Computed values

B$_2$CaIrO$_6$ (R$\bar{3}$)
functional: r2SCAN meta-GGA
B–O nearest-neighbor distance: 1.38 angstrom
Ir–O nearest-neighbor distance: 2.01 angstrom
Ca–O nearest-neighbor distance: 2.35 angstrom

CrTaNbO6 (P42nm)
functional: r2SCAN+U shifted to the HSE06 gap
theoretical energy difference ΔE (absorption onset minus band gap): 0.30 eV
absorption threshold for vertical transitions at α = 10 μm⁻¹: 2.19 eV
direct-transition absorption coefficient α(589 nm): 7.4 per μm
ideal PCE at 0.5 μm absorber thickness (direct transitions only): 25.1 %